DFT results

Crystal, Symmetry, System, Theory, Volume [Å³/atom]
ordered TiMoSe2.5Te1.5, P3m1, "(0001) biaxial strain, ε = +2%", rVV10, 24.7